Rb3K3HgF8 (rubidium potassium mercury fluoride) (No. 166)
functional: hybrid DFT (HSE06)
calculated VBM–CBM gap: 5.2 eV